Computed values

Within dielectric-dependent range-separated hybrid r²SCAN, substrate-free 1L-InSe with one adsorbed Al atom (remark: the defect holds the carrier little better than the perfect sheet does; a charge is only barely stable; such values missed their lab check) is found to have a transition level ε(2+/1+) measured from the VBM of 0.31 eV, a transition level ε(2+/1+) measured down from the CBM of 2.87 eV and a defect level ε(+2/+1) with respect to the vacuum level of -6.64 eV. Interstitial Co in alpha-Al2O3 (space group R-3c) (in its lowest form at each charge) was studied in HSE06 (remark: not checked against measurements), where its transition level ε(2+/1+) measured from the VBM equals 3.57 eV, its pressure coefficient of ε(+2/+1) − EV equals -13 meV/GPa and its ∂(E_CBM − ε(+2/+1))/∂P equals 64 meV/GPa. Within HSE06, Er on B's site in h-BN (space group P63/mmc) (remark: the host's gap may be too narrow; 4f levels left out) is found to have a transition level ε(1+/0) measured from the VBM of 0.60 eV, a transition level ε(1+/0) measured down from the CBM of 4.91 eV, a transition level ε(0/1−) measured from the VBM of 5.12 eV and a transition level ε(0/1−) measured down from the CBM of 0.39 eV. Within HSE06, the Sb_Si–N_i pair in Si (net spin 1 μB at charge +1 and 0 μB at charge 0) is found to have a transition level ε(1+/0) measured from the VBM of 0.40 eV and a transition level ε(1+/0) measured down from the CBM of 0.75 eV. Within r²SCAN+rVV10 + SOC, Sc on Mo's site in free-standing monolayer 2H-MoS2 (remark: such values missed their lab check) is found to have a transition level ε(1+/0) measured from the VBM of -0.19 eV, a transition level ε(1+/0) measured down from the CBM of 1.91 eV, a defect level ε(+1/0) with respect to the vacuum level of -6.31 eV, a transition level ε(0/1−) measured from the VBM of 0.73 eV, a transition level ε(0/1−) measured down from the CBM of 0.99 eV and a defect level ε(0/-1) with respect to the vacuum level of -5.39 eV. Within dielectric-dependent range-separated hybrid r²SCAN, vanadium substituting for Mo next to a vacancy of Se in an isolated, free-standing 2H-MoSe2 monolayer (remark: such values missed their lab check) is found to have a transition level ε(1+/0) measured from the VBM of 0.17 eV, a transition level ε(1+/0) measured down from the CBM of 2.27 eV, a defect level ε(+1/0) with respect to the vacuum level of -5.82 eV, a transition level ε(0/1−) measured from the VBM of 1.04 eV, a transition level ε(0/1−) measured down from the CBM of 1.39 eV and a defect level ε(0/-1) with respect to the vacuum level of -4.94 eV. The F_i defect in greenockite (CdS) was studied in HSE06 (remark: a lower state may be missing; this method missed its lab check), where its transition level ε(1+/1−) measured from the VBM equals 0.53 eV and its transition level ε(1+/1−) measured down from the CBM equals 1.69 eV. Interstitial W in rutile SnO2 (space group P42/mnm) was studied in DD-RSH-CAM (remark: a lower state may be missing; spin-orbit coupling matters here, and is left out; less sure for a partly filled d or f shell; the host's gap may be too wide; this method missed its lab check), where its transition level ε(4+/3+) measured from the VBM equals 3.06 eV and its transition level ε(4+/3+) measured down from the CBM equals 1.09 eV. Gd on Ge's site in GeSi3 (space group P-4m2) (an ordered alloy) was studied in DD-RSH-CAM (remark: may be too deep; this method missed its lab check; 4f levels left out), where its transition level ε(0/1−) measured from the VBM equals 0.40 eV and its transition level ε(0/1−) measured down from the CBM equals 0.50 eV. Within HSE06, Sb on N's site in beta-Si3N4 (space group P63/m) (on the N site with 3 Si neighbours at a mean 1.74 Å, net spin 0 μB at charge +2 and 1 μB at charge +1, in a metastable form at charge +2) (remark: it has rearranged away from the named sites; one charge is never the lowest (negative U)) is found to have a transition level ε(2+/1+) measured from the VBM of 1.97 eV and a transition level ε(2+/1+) measured down from the CBM of 3.80 eV. Within DD-RSH-CAM, Al on Si's site in HfSiO4 (space group I41/amd) (remark: a lower state may be missing; the carriers may be the host's own; a charge may not be stable; this method missed its lab check) is found to have a transition level ε(1+/0) measured from the VBM of 0.41 eV and a transition level ε(1+/0) measured down from the CBM of 8.45 eV. Within r2SCAN, the Se_O defect in InGaZnO4 (space group P2/m) (with its cations ordered, on the O site with 2 Ga + 2 Zn neighbours at a mean 2.03 Å, net spin 0 μB at charge +2 and 1 μB at charge +1) (remark: one charge is never the lowest (negative U); this method missed its lab check) is found to have a transition level ε(2+/1+) measured from the VBM of 0.20 eV and a transition level ε(2+/1+) measured down from the CBM of 1.59 eV. Ru replacing one Pd atom in isolated 1L pentagonal PdSe2 was studied in r²SCAN+rVV10 + SOC (remark: such values missed their lab check), where its transition level ε(1+/0) measured from the VBM equals -0.30 eV, its transition level ε(1+/0) measured down from the CBM equals 1.90 eV, its defect level ε(+1/0) with respect to the vacuum level equals -5.90 eV, its transition level ε(0/1−) measured from the VBM equals 1.17 eV, its transition level ε(0/1−) measured down from the CBM equals 0.44 eV and its defect level ε(0/-1) with respect to the vacuum level equals -4.44 eV. The N_i defect in tungstenite (WS2) (space group P63/mmc) was studied in HSE06 (remark: a lower state may be missing; this method missed its lab check), where its transition level ε(0/1−) measured from the VBM equals 0.67 eV and its transition level ε(0/1−) measured down from the CBM equals 0.92 eV. Within HSE06, the F_C defect in 4H-SiC (space group P63mc) (on the hexagonal site of C, net spin 1 μB at charge 0 and 0 μB at charge -1, in a metastable form at charge 0) is found to have a transition level ε(0/1−) measured from the VBM of 2.93 eV and a transition level ε(0/1−) measured down from the CBM of 0.21 eV. Within HISS, the V_N defect in Si2N2O (space group Cmc21) (net spin 0 μB at charge +3 and 1 μB at charge +2) (remark: the same atoms are lower as another defect; one charge is never the lowest (negative U); this method missed its lab check) is found to have a transition level ε(3+/2+) measured from the VBM of 1.35 eV and a transition level ε(3+/2+) measured down from the CBM of 6.08 eV.